[r2SCAN+SOC] Pb7S5SeTe (Imm2), neutral Pb vacancy (site 2 of 7), 28-atom cell, from the pure elements (remark: doubtful: it includes the strain energy of another functional's geometry): defect formation enthalpy ΔH_f = 2.02 eV